Sb at the Σ5 (001) twist grain boundary in bcc Mo, substituting on the most compressed Mo site, one solute atom per 0.99 nm² by r2SCAN meta-GGA (remark: this method missed its lab check) => E_seg relative to a substitutional site in bulk Mo (negative if bound) -0.30 eV